First-principles data

Task: estimate the r2SCAN + spin-orbit coupling result for CoMn$_4$Ru$_3$ (space group P4/mmm, #123).
Answer: orbital moments (spins along c, Co) 0.046 μB